Calculated properties

Task: estimate the r²SCAN+rVV10//rev-vdW-DF2 result for the reaction Ir(EtCp)(cod)* → Ir(cod)* + (EtCp)* on Ir(211) precovered with 7.7 NH per nm² (1.82 nm² cell, cod: 1,5-cyclooctadiene) (remark: the same calculation in rev-vdW-DF2 missed its lab check on clean surfaces' barriers; the saddle has no imaginary mode on a rigid slab; any barrier to entering the layer is left out; DFT didn't follow the whole path).
Answer: energy of the transition state relative to the gas-phase reactant -0.16 eV

Q: What does RPBE//rev-vdW-DF2 give for the reaction Ru(Me-amd)2(CO)2* → Ru(CH3NC(CH3)NCH2)(Me-amd)(CO)2* + H* on Ru(0001) precovered with 15.7 Zn per nm² (1.59 nm² cell, Me-amd: N,N'-dimethylacetamidinate)?
A: The energy of the transition state relative to the gas-phase reactant is 1.79 eV.

Q: What does rev-vdW-DF2 give for the reaction NH3* → NH2* + H* on Mo(321) precovered with 1.2 PhEt per nm² (1.67 nm² cell, PhEt: ethylbenzene) (remark: this method missed its lab check on clean surfaces' barriers; any barrier to entering the layer is left out)?
A: The energy of the transition state relative to the gas-phase reactant is -0.45 eV.

Task: estimate the optB88-vdW//rev-vdW-DF2 result for the reaction HI* → H* + I* on Ni-terminated δ-Ni2Si(100) (axes b < a < c) precovered with 6.7 I per nm² (1.05 nm² cell) (remark: the same calculation in rev-vdW-DF2 missed its lab check on clean surfaces' barriers; the barrier may be too high, as the path starts above the reactants' lowest state; any barrier to entering the layer is left out; the saddle is mainly another motion than the bond's breaking).
Answer: energy of the transition state relative to the gas-phase reactant -0.34 eV

Task: estimate the RPBE//rev-vdW-DF2 result for the reaction Pt(CH3)3(Cp)* → Pt(CH3)2(Cp)* + CH3* on Si-terminated PtSi(011) (axes b < a < c) precovered with 17.7 Pt per nm² (1.58 nm² cell) (remark: the barrier may be far too high, as the path may not begin at the reactant's lowest pose).
Answer: energy of the transition state relative to the gas-phase reactant 1.06 eV

Q: What does RPBE//rev-vdW-DF2 give for the reaction Si2H6* → 2 SiH3* on Si-terminated tetragonal MoSi2(112) precovered with 3.6 (Cp) per nm² (1.65 nm² cell) (remark: the barrier may be too high, as the path starts above the reactants' lowest state; the layer rearranges into a higher form than its reference, and a lower one may exist; the search may have missed a lower arrangement of the layer)?
A: The energy of the transition state relative to the gas-phase reactant is 2.78 eV.

Q: What does optB88-vdW//rev-vdW-DF2 give for the reaction Cu(acac)2* → Cu(CH3C(O)CHC(CH2)O)(acac)* + H* on Al-terminated θ-CuAl2(001) precovered with 1.6 CH3CH(CH2)CH3 per nm² (1.83 nm² cell, acac: acetylacetonate) (remark: the same calculation in rev-vdW-DF2 missed its lab check on clean surfaces' barriers; the surface itself rearranges; counts from the reactant's rearranged layer)?
A: The energy of the transition state relative to the gas-phase reactant is -4.40 eV.

Task: estimate the RPBE//rev-vdW-DF2 result for the reaction Rh(CH2CHCHCH2)(Cp)* → Rh(Cp)* + CH2CHCHCH2* on Rh(111) precovered with 5.7 NH per nm² (1.57 nm² cell) (remark: the barrier may be too high, as the path starts above the reactants' lowest state; the saddle has no imaginary mode on a rigid slab; DFT didn't follow the whole path).
Answer: energy of the transition state relative to the gas-phase reactant 2.46 eV

Q: What does optB88-vdW//rev-vdW-DF2 give for H2* → 2 H* on Si-terminated WSi2(112) (tetragonal phase) at 12.1 O nm⁻² precoverage (1.24 nm² cell) (remark: the same calculation in rev-vdW-DF2 missed its lab check on clean surfaces' barriers; the barrier may be too high, as the path starts above the reactants' lowest state; the surface itself rearranges; the layer rearranges into a higher form than its reference, and a lower one may exist; may include a further rebuilding of the surface)?
A: The energy of the transition state relative to the gas-phase reactant is 0.88 eV and the energy of the transition state less that on the clean surface, both relative to the gas is 0.25 eV.

Q: What does optB88-vdW//rev-vdW-DF2 give for Ni(iPr-amd)2* → Ni(CH3CH(CH2)NC(CH3)NCH(CH3)CH3)(iPr-amd)* + H* on the mixed Al/Ni-terminated NiAl(110) surface bearing 1.8 CH3CH(CH2)CH3 per nm² (1.64 nm² cell, iPr-amd: N,N'-diisopropylacetamidinate) (remark: the same calculation in rev-vdW-DF2 missed its lab check on clean surfaces' barriers; any barrier to entering the layer is left out)?
A: The energy of the transition state relative to the gas-phase reactant is -1.12 eV.

Q: What does RPBE//rev-vdW-DF2 give for the surface reaction SiH3Cl(ad) → SiH3(ad) + Cl(ad) on the Si termination of C54-TiSi2(111) in the presence of 5.9 preadsorbed I atoms per nm² (1.36 nm² cell) (remark: the layer has a lower arrangement that the search missed; the surface itself rearranges; the path may rise further; only an estimate, as no saddle converged)?
A: The energy of the transition state relative to the gas-phase reactant is 1.47 eV.